DFT results

HSE run on Ga2MgO4 (space group #91) finished: computed least direct gap = 4.90 eV, computed band gap with spin-orbit coupling = 4.76 eV, density = 5.35 g/cm³, energy above competing phases = -42 meV/atom [experiment: Ga2MgO4 (spinel, Fd-3m): density 5.298 g/cm³ (X-ray density)]
HSE run on ScInTe3 (space group R3m) finished: computed least direct gap = 1.71 eV